melt-quenched amorphous InGaZnO$_4$ (quench rate 270 K/ps), O atom (bonded to 2 In and 1 Zn; 2.71 Å from the defect) at an O vacancy holding one H (charge +1; as H on metal; the missing O was bonded to 1 Ga and 3 Zn; nearest metals Ga at 1.8 Å, Zn at 2.1 Å, Zn at 2.3 Å, Zn at 2.8 Å and Zn at 2.9 Å) | r2SCAN meta-GGA (remark: such values missed their lab check; a learned potential made the glass) | ¹⁷O NMR quadrupolar coupling parameter C_Q 4.31 MHz | quadrupolar asymmetry parameter η$_Q$ 0.25